First-principles data

compound & symmetry & theory & absorption cross section per unit volume of a small sphere in water from 400 to 700 nm [μm²/μm³] & absorption cross section per unit volume of a small sphere in water from 700 to 1350 nm [μm²/μm³] \\
\hline
orthorhombic LaMnSi$_{2}$ & Cmcm & r²SCAN & 15 & 5.2 \\
monoclinic SrCu$_{2}$In$_{2}$ & C2/m & r²SCAN & 23 & 5.5 \\
tetragonal Ni$_{3}$RhPt$_{4}$ & I4/mmm & r²SCAN & 11 & 2.6 \\
VCo2B4 & Immm & r²SCAN & 14 & 4.5 \\
orthorhombic LaBi$_{2}$ & Cmmm & r2SCAN+rVV10 & 14 & 5.3 \\
TaRhAu2 & Pmma & r²SCAN & 11 & 4.4 \\
hexagonal Pd$_{6}$Sb$_{2}$Se & P$\bar{6}$2m & r²SCAN & 21 & 6.1 \\
orthorhombic Ta$_{3}$W$_{2}$Mo & Cmmm & r²SCAN & 14 & 4.3 \\